First-principles data

Calculations on Zr6FeBi2 (P31m) with DFT-HSE06 yield a density of states within about 0.4 eV of the Fermi level of 0.662 states/eV per atom.